First-principles data

Q: What does optB88-vdW//r2SCAN+rVV10 give for the reaction MoCl5 → MoCl4* + Cl* on hydroxylated (-111) surface of monoclinic HfO2 with terminal and bridging OH coverages of 2.3 and 2.3 nm⁻², respectively (1.31 nm² cell) (remark: r2SCAN+rVV10 missed its lab check on barriers; a higher saddle may lie on the way; an unconfirmed saddle; other bonds change too; the saddle covers only part of the step; the saddle may be that of another motion)?
A: The energy of the transition state with respect to the separated reactants is -2.72 eV.